Simulation summary

Crystal & Symmetry & Case & Functional & Result \\
\hline
D019 Mg$_3$Y & No. 194 & neutral antisite Mg on the Y sublattice (MgY), 24-atom supercell, Y-rich conditions & DFT-PBEsol & ΔE$_f$ 0.8 eV \\
SrNiCuSi & No. 187 & - & DFT-PBEsol & softest optical mode frequency at q = 0 (negative if unstable) 49.86 cm^-1 \\
MoPt$_2$Si$_3$ & No. 26 & neutral Pt vacancy (VPt) (10-fold site), 24-atom cell, chemical potentials of the pure elements & DFT-r2SCAN & ΔE$_f$ 2.5 eV \\
CoIrCu4In6 & C2/m & - & DFT-PBEsol & calculated band gap 0.0 eV \\